First-principles data

Crystal & System & Theory & Remark & Result \\
\hline
amorphous InGaZnO$_4$ generated with a cooling rate of 270 K/ps & Ga atom (bonded to 4 O; 2.71 Å from the defect) at interstitial H (charge +1; as a hydroxyl; nearest metals Ga at 2.5 Å, Ga at 2.6 Å, Ga at 2.7 Å, In at 2.8 Å and Zn at 2.8 Å) & DFT (r2SCAN) & such values missed their lab check; a learned potential made the glass & quadrupole coupling C_Q of ⁷¹Ga 19.6 MHz; field-gradient asymmetry η 0.78 \\
wurtzite-type AlN doped with zinc on 2.08% of the cation sites and oxygen on 2.08% of the anion sites & 0 GPa, Al$_{47}$ZnN$_{47}$O quasirandom supercell, single configuration, one polar domain & DFT (LDA) & not checked against measurements & piezoelectric constant e33 1.63 C/m²; piezoelectric constant e31 -0.65 C/m²; piezoelectric constant e15 -0.36 C/m²; piezoelectric constant e31,f of a clamped film -1.14 C/m² \\